Relaxed structures from a DFT study of aniline adsorbed on bare Cu(110)

They can include metastable forms and reference structures, such as a clean host or a free molecule. Learned potentials proposed many of the starting structures, and made any amorphous part.

A slab (C6Cu72H7N), relaxed in r2SCAN+rVV10 with the first 24 atoms held:
86
Lattice="10.07 0 0 0 10.6809 0 0 0 27" pbc="T T F"
Cu 1.259 1.78 5
Cu 3.776 1.78 5
Cu 6.294 1.78 5
Cu 8.811 1.78 5
Cu 1.259 5.34 5
Cu 3.776 5.34 5
Cu 6.294 5.34 5
Cu 8.811 5.34 5
Cu 1.259 8.901 5
Cu 3.776 8.901 5
Cu 6.294 8.901 5
Cu 8.811 8.901 5
Cu 0 0 6.259
Cu 2.518 0 6.259
Cu 5.035 0 6.259
Cu 7.553 0 6.259
Cu 0 3.56 6.259
Cu 2.518 3.56 6.259
Cu 5.035 3.56 6.259
Cu 7.553 3.56 6.259
Cu 0 7.121 6.259
Cu 2.518 7.121 6.259
Cu 5.035 7.121 6.259
Cu 7.553 7.121 6.259
Cu 1.259 1.775 7.503
Cu 3.774 1.779 7.504
Cu 6.295 1.784 7.508
Cu 8.817 1.779 7.505
Cu 1.261 5.341 7.503
Cu 3.774 5.341 7.503
Cu 6.295 5.339 7.506
Cu 8.813 5.339 7.508
Cu 1.263 8.908 7.491
Cu 3.772 8.904 7.501
Cu 6.294 8.903 7.508
Cu 8.815 8.908 7.5
Cu 5.036 0.007 8.747
Cu 7.552 0.011 8.748
Cu 0.001 7.121 8.743
Cu 5.038 7.115 8.741
Cu 7.554 7.118 8.75
Cu 0.001 0.009 8.807
Cu 2.521 0.006 8.803
Cu 0.004 3.56 8.753
Cu 2.517 3.56 8.753
Cu 5.035 3.561 8.753
Cu 7.554 3.561 8.754
Cu 2.523 7.117 8.794
Cu 1.26 8.897 10.009
Cu 3.788 8.894 10.037
Cu 8.802 8.913 10.038
Cu 1.263 1.776 10.061
Cu 3.777 1.786 10.067
Cu 6.292 1.802 10.062
Cu 8.81 1.792 10.06
Cu 3.787 5.34 10.051
Cu 6.301 5.325 10.058
Cu 8.806 5.335 10.059
Cu 1.261 5.351 10.057
Cu 6.3 8.895 10.052
Cu 7.526 0.012 11.172
Cu 0.006 3.579 11.187
Cu 2.518 3.578 11.184
Cu 5.03 3.567 11.207
Cu 7.558 3.561 11.211
Cu 5.071 7.112 11.163
Cu 7.551 7.116 11.191
Cu 10.042 7.125 11.152
Cu 5.06 10.68 11.165
Cu 10.033 0.006 11.28
Cu 2.541 7.105 11.258
Cu 2.544 10.656 11.269
C 1.99 0.433 13.375
C 0.574 0.515 13.387
H 2.579 1.34 13.443
H 0.096 1.486 13.441
N 2.47 7.433 13.356
C 2.621 9.862 13.426
C 1.838 8.689 13.497
H 3.7 9.792 13.513
C 9.886 10.022 13.499
H 9.927 7.864 13.643
C 0.454 8.769 13.556
H 8.812 10.079 13.632
H 1.937 6.661 13.74
H 3.422 7.411 13.703

A slab (C6Cu72H7N), relaxed in r2SCAN+rVV10 with the first 24 atoms held:
86
Lattice="10.07 0 0 0 10.6809 0 0 0 27" pbc="T T F"
Cu 1.259 1.78 5
Cu 3.776 1.78 5
Cu 6.294 1.78 5
Cu 8.811 1.78 5
Cu 1.259 5.34 5
Cu 3.776 5.34 5
Cu 6.294 5.34 5
Cu 8.811 5.34 5
Cu 1.259 8.901 5
Cu 3.776 8.901 5
Cu 6.294 8.901 5
Cu 8.811 8.901 5
Cu 0 0 6.259
Cu 2.518 0 6.259
Cu 5.035 0 6.259
Cu 7.553 0 6.259
Cu 0 3.56 6.259
Cu 2.518 3.56 6.259
Cu 5.035 3.56 6.259
Cu 7.553 3.56 6.259
Cu 0 7.121 6.259
Cu 2.518 7.121 6.259
Cu 5.035 7.121 6.259
Cu 7.553 7.121 6.259
Cu 1.263 1.78 7.504
Cu 3.775 1.775 7.503
Cu 6.29 1.779 7.505
Cu 8.81 1.785 7.508
Cu 1.259 5.338 7.508
Cu 3.777 5.341 7.504
Cu 6.29 5.34 7.502
Cu 8.81 5.338 7.506
Cu 1.261 8.907 7.499
Cu 3.778 8.907 7.49
Cu 6.288 8.904 7.501
Cu 8.81 8.903 7.508
Cu 7.55 0.008 8.748
Cu 10.066 0.011 8.748
Cu 2.514 7.12 8.744
Cu 7.551 7.115 8.741
Cu 10.068 7.117 8.749
Cu 2.515 0.008 8.805
Cu 5.034 0.006 8.804
Cu 2.518 3.561 8.754
Cu 5.031 3.559 8.754
Cu 7.548 3.56 8.754
Cu 10.069 3.562 8.755
Cu 5.038 7.116 8.793
Cu 1.242 8.91 10.033
Cu 3.773 8.895 10.007
Cu 6.299 8.896 10.038
Cu 1.25 1.792 10.059
Cu 3.772 1.776 10.062
Cu 6.286 1.783 10.069
Cu 8.802 1.801 10.062
Cu 1.25 5.336 10.06
Cu 6.3 5.338 10.051
Cu 8.813 5.324 10.058
Cu 3.775 5.353 10.061
Cu 8.811 8.896 10.051
Cu 10.031 0.011 11.17
Cu 0 3.561 11.211
Cu 2.517 3.578 11.188
Cu 5.029 3.577 11.185
Cu 7.542 3.566 11.208
Cu 2.488 7.128 11.158
Cu 7.586 7.112 11.161
Cu 10.064 7.116 11.19
Cu 7.564 10.679 11.168
Cu 2.465 0.001 11.273
Cu 5.06 7.105 11.257
Cu 5.043 10.654 11.273
C 2.982 0.443 13.391
C 4.399 0.42 13.379
H 4.949 1.352 13.446
N 5.034 7.445 13.357
C 5.085 9.877 13.429
H 2.462 1.392 13.457
C 4.352 8.672 13.497
C 2.276 9.917 13.498
H 6.165 9.855 13.527
H 2.407 7.763 13.638
C 2.964 8.693 13.551
H 1.198 9.926 13.616
H 5.994 7.468 13.679
H 4.545 6.653 13.758

A slab (C6Cu72H7N), relaxed in r2SCAN+rVV10 with the first 24 atoms held:
86
Lattice="10.07 0 0 0 10.6809 0 0 0 27" pbc="T T F"
Cu 1.259 1.78 5
Cu 3.776 1.78 5
Cu 6.294 1.78 5
Cu 8.811 1.78 5
Cu 1.259 5.34 5
Cu 3.776 5.34 5
Cu 6.294 5.34 5
Cu 8.811 5.34 5
Cu 1.259 8.901 5
Cu 3.776 8.901 5
Cu 6.294 8.901 5
Cu 8.811 8.901 5
Cu 0 0 6.259
Cu 2.518 0 6.259
Cu 5.035 0 6.259
Cu 7.553 0 6.259
Cu 0 3.56 6.259
Cu 2.518 3.56 6.259
Cu 5.035 3.56 6.259
Cu 7.553 3.56 6.259
Cu 0 7.121 6.259
Cu 2.518 7.121 6.259
Cu 5.035 7.121 6.259
Cu 7.553 7.121 6.259
Cu 1.259 1.778 7.505
Cu 3.775 1.777 7.508
Cu 6.294 1.771 7.515
Cu 8.813 1.777 7.509
Cu 1.26 5.34 7.466
Cu 3.773 5.34 7.498
Cu 6.295 5.34 7.508
Cu 8.813 5.34 7.497
Cu 1.259 8.904 7.505
Cu 3.775 8.904 7.51
Cu 6.294 8.91 7.514
Cu 8.813 8.904 7.509
Cu 5.037 3.549 8.744
Cu 7.55 3.546 8.75
Cu 5.037 7.13 8.745
Cu 7.549 7.135 8.75
Cu 0.001 0.002 8.763
Cu 2.515 0 8.763
Cu 7.564 0 8.765
Cu 2.522 3.545 8.786
Cu 10.068 3.549 8.773
Cu 2.522 7.136 8.781
Cu 10.068 7.132 8.77
Cu 5.028 10.679 8.765
Cu 1.267 5.341 9.923
Cu 3.789 5.34 10.013
Cu 8.787 5.341 10.01
Cu 1.259 1.799 10.075
Cu 3.77 1.785 10.079
Cu 6.3 1.762 10.064
Cu 8.823 1.796 10.088
Cu 6.292 5.34 10.051
Cu 1.256 8.886 10.071
Cu 3.766 8.892 10.084
Cu 6.298 8.917 10.066
Cu 8.819 8.888 10.085
Cu 0.007 0 11.194
Cu 2.511 0 11.194
Cu 5.03 -0.001 11.209
Cu 7.563 0.001 11.211
Cu 5.055 3.549 11.165
Cu 0.015 3.635 11.23
Cu 7.539 3.565 11.186
Cu 0.002 7.054 11.226
Cu 5.05 7.129 11.167
Cu 7.537 7.115 11.188
Cu 2.53 3.612 11.272
Cu 2.507 7.07 11.259
C 1.008 4.003 13.303
C 0.203 5.157 13.303
C 0.803 6.427 13.299
C 2.43 4.114 13.367
H 9.196 5.073 13.383
C 2.221 6.561 13.362
H 0.556 3.033 13.494
C 3.024 5.398 13.501
H 0.191 7.309 13.49
H 4.936 4.729 13.58
H 4.78 6.401 13.65
H 3.007 3.248 13.68
H 2.643 7.518 13.659
N 4.339 5.507 13.837

A slab (C6Cu72H7N), relaxed in r2SCAN+rVV10 with the first 24 atoms held:
86
Lattice="10.07 0 0 0 10.6809 0 0 0 27" pbc="T T F"
Cu 1.259 1.78 5
Cu 3.776 1.78 5
Cu 6.294 1.78 5
Cu 8.811 1.78 5
Cu 1.259 5.34 5
Cu 3.776 5.34 5
Cu 6.294 5.34 5
Cu 8.811 5.34 5
Cu 1.259 8.901 5
Cu 3.776 8.901 5
Cu 6.294 8.901 5
Cu 8.811 8.901 5
Cu 0 0 6.259
Cu 2.518 0 6.259
Cu 5.035 0 6.259
Cu 7.553 0 6.259
Cu 0 3.56 6.259
Cu 2.518 3.56 6.259
Cu 5.035 3.56 6.259
Cu 7.553 3.56 6.259
Cu 0 7.121 6.259
Cu 2.518 7.121 6.259
Cu 5.035 7.121 6.259
Cu 7.553 7.121 6.259
Cu 1.258 1.783 7.504
Cu 3.775 1.786 7.512
Cu 6.296 1.784 7.507
Cu 8.809 1.778 7.509
Cu 1.256 5.338 7.508
Cu 3.776 5.335 7.509
Cu 6.295 5.333 7.511
Cu 8.813 5.336 7.504
Cu 1.256 8.898 7.482
Cu 3.778 8.9 7.505
Cu 6.294 8.903 7.505
Cu 8.811 8.905 7.487
Cu 2.518 0.009 8.749
Cu 5.037 0.012 8.747
Cu 5.035 7.105 8.749
Cu 7.553 7.112 8.745
Cu 0.001 0.013 8.773
Cu 7.545 0.011 8.795
Cu 2.513 3.566 8.761
Cu 5.033 3.561 8.763
Cu 7.556 3.555 8.762
Cu 10.069 3.556 8.758
Cu 2.519 7.106 8.753
Cu 10.067 7.107 8.787
Cu 1.266 8.893 9.974
Cu 3.785 8.892 10.034
Cu 6.282 8.899 10.035
Cu 8.81 8.907 9.988
Cu 1.264 1.785 10.066
Cu 3.774 1.795 10.068
Cu 6.293 1.783 10.072
Cu 8.812 1.761 10.086
Cu 1.251 5.347 10.082
Cu 3.771 5.338 10.077
Cu 6.287 5.329 10.069
Cu 8.812 5.338 10.068
Cu 2.511 3.564 11.21
Cu 5.034 3.559 11.215
Cu 7.555 3.558 11.205
Cu 10.067 3.554 11.196
Cu 2.519 7.142 11.186
Cu 5.033 7.125 11.197
Cu 7.532 7.124 11.157
Cu 0.054 10.654 11.215
Cu 2.541 10.663 11.174
Cu 5.01 10.678 11.172
Cu 10.054 7.154 11.26
Cu 7.521 10.664 11.252
N 7.709 10.152 13.297
C 9.002 8.084 13.432
C 8.948 9.483 13.43
C 0.067 10.237 13.449
C 0.178 7.428 13.475
H 8.081 7.507 13.5
C 1.364 8.181 13.543
C 1.304 9.571 13.544
H 6.91 9.568 13.519
H 0.019 0.635 13.577
H 0.21 6.352 13.615
H 2.32 7.675 13.647
H 2.214 10.156 13.649
H 7.662 0.344 13.809

A slab (C6Cu72H7N), relaxed in rev-vdW-DF2 with the first 24 atoms held:
86
Lattice="10.204 0 0 0 10.8229 0 0 0 27.3591" pbc="T T F"
Cu 1.276 1.804 5.066
Cu 3.826 1.804 5.066
Cu 6.378 1.804 5.066
Cu 8.928 1.804 5.066
Cu 1.276 5.411 5.066
Cu 3.826 5.411 5.066
Cu 6.378 5.411 5.066
Cu 8.928 5.411 5.066
Cu 1.276 9.019 5.066
Cu 3.826 9.019 5.066
Cu 6.378 9.019 5.066
Cu 8.928 9.019 5.066
Cu 0 0 6.342
Cu 2.551 0 6.342
Cu 5.102 0 6.342
Cu 7.653 0 6.342
Cu 0 3.607 6.342
Cu 2.551 3.607 6.342
Cu 5.102 3.607 6.342
Cu 7.653 3.607 6.342
Cu 0 7.216 6.342
Cu 2.551 7.216 6.342
Cu 5.102 7.216 6.342
Cu 7.653 7.216 6.342
Cu 1.275 1.798 7.604
Cu 3.824 1.802 7.606
Cu 6.377 1.808 7.609
Cu 8.933 1.803 7.606
Cu 1.278 5.412 7.604
Cu 3.824 5.413 7.605
Cu 6.378 5.41 7.607
Cu 8.928 5.41 7.607
Cu 1.279 9.026 7.593
Cu 3.821 9.021 7.603
Cu 6.377 9.022 7.61
Cu 8.931 9.027 7.603
Cu 0 0.008 8.92
Cu 2.552 0.005 8.916
Cu 5.101 0.006 8.86
Cu 7.651 0.01 8.862
Cu 0.002 3.607 8.866
Cu 2.55 3.607 8.867
Cu 5.099 3.609 8.869
Cu 7.652 3.607 8.868
Cu 2.554 7.212 8.91
Cu 5.103 7.211 8.857
Cu 7.653 7.214 8.864
Cu 10.203 7.216 8.851
Cu 1.272 9.015 10.147
Cu 1.276 1.801 10.193
Cu 3.823 1.809 10.199
Cu 6.372 1.826 10.193
Cu 8.925 1.815 10.193
Cu 1.276 5.421 10.187
Cu 3.832 5.413 10.186
Cu 6.381 5.396 10.19
Cu 8.918 5.402 10.186
Cu 3.834 9.011 10.173
Cu 6.382 9.013 10.185
Cu 8.916 9.032 10.174
Cu 5.124 0 11.312
Cu 7.623 0.013 11.32
Cu 0.003 3.626 11.338
Cu 2.548 3.626 11.336
Cu 5.135 7.207 11.314
Cu 7.649 7.209 11.342
Cu 10.169 7.212 11.29
Cu 10.166 0.006 11.421
Cu 5.094 3.614 11.357
Cu 7.655 3.608 11.361
Cu 2.565 7.201 11.409
Cu 2.572 10.798 11.407
N 2.483 7.558 13.535
C 2.017 0.43 13.56
C 0.599 0.519 13.577
H 2.615 1.342 13.621
H 0.121 1.5 13.626
C 2.644 9.995 13.612
C 1.856 8.821 13.688
H 3.732 9.922 13.687
C 10.038 10.168 13.702
H 10.065 8.003 13.849
C 0.467 8.91 13.759
H 8.956 10.231 13.833
H 1.948 6.78 13.927
H 3.448 7.529 13.873

A slab (C6Cu72H7N), relaxed in vdW-DF2 with the first 24 atoms held:
86
Lattice="10.6168 0 0 0 11.2608 0 0 0 28.4661" pbc="T T F"
Cu 1.327 1.877 5.271
Cu 3.981 1.877 5.271
Cu 6.636 1.877 5.271
Cu 9.289 1.877 5.271
Cu 1.327 5.63 5.271
Cu 3.981 5.63 5.271
Cu 6.636 5.63 5.271
Cu 9.289 5.63 5.271
Cu 1.327 9.384 5.271
Cu 3.981 9.384 5.271
Cu 6.636 9.384 5.271
Cu 9.289 9.384 5.271
Cu 0 0 6.599
Cu 2.655 0 6.599
Cu 5.308 0 6.599
Cu 7.963 0 6.599
Cu 0 3.753 6.599
Cu 2.655 3.753 6.599
Cu 5.308 3.753 6.599
Cu 7.963 3.753 6.599
Cu 0 7.508 6.599
Cu 2.655 7.508 6.599
Cu 5.308 7.508 6.599
Cu 7.963 7.508 6.599
Cu 1.327 1.879 7.922
Cu 3.982 1.877 7.925
Cu 6.635 1.878 7.925
Cu 9.29 1.878 7.924
Cu 1.332 5.633 7.922
Cu 3.977 5.633 7.922
Cu 6.635 5.628 7.925
Cu 9.29 5.628 7.924
Cu 1.333 9.38 7.915
Cu 3.977 9.38 7.922
Cu 6.635 9.385 7.927
Cu 9.289 9.386 7.921
Cu 0.001 0.003 9.219
Cu 2.655 0.002 9.221
Cu 5.308 0.003 9.217
Cu 7.96 0.008 9.219
Cu 7.963 3.749 9.223
Cu 0.002 3.754 9.221
Cu 2.654 3.753 9.221
Cu 5.306 3.751 9.222
Cu 0.002 7.506 9.205
Cu 5.307 7.505 9.207
Cu 7.962 7.505 9.216
Cu 2.656 7.503 9.291
Cu 1.326 1.879 10.629
Cu 3.98 1.879 10.633
Cu 6.631 1.883 10.631
Cu 9.287 1.884 10.629
Cu 1.327 5.636 10.629
Cu 3.986 5.63 10.624
Cu 6.643 5.61 10.621
Cu 9.281 5.612 10.623
Cu 1.326 9.376 10.604
Cu 3.987 9.376 10.617
Cu 6.642 9.398 10.622
Cu 9.276 9.4 10.61
Cu 5.36 7.503 11.746
Cu 10.567 7.509 11.731
Cu 5.307 -0.001 11.784
Cu 7.954 0.012 11.792
Cu 10.605 0.005 11.773
Cu 7.962 3.746 11.803
Cu 0.005 3.757 11.794
Cu 2.653 3.757 11.79
Cu 5.303 3.755 11.798
Cu 7.959 7.505 11.783
Cu 2.654 11.254 11.774
Cu 2.672 7.496 11.872
N 2.661 7.562 14.105
H 2.264 6.67 14.394
H 3.637 7.59 14.389
C 1.909 8.692 14.593
H 3.61 10.022 14.601
H 0.036 7.617 14.667
C 2.54 9.935 14.749
C 0.524 8.58 14.784
C 10.389 9.714 15.111
C 1.78 11.063 15.081
H 2.272 0.761 15.191
H 9.318 9.622 15.239
C 0.393 10.96 15.253
H 10.425 0.577 15.493
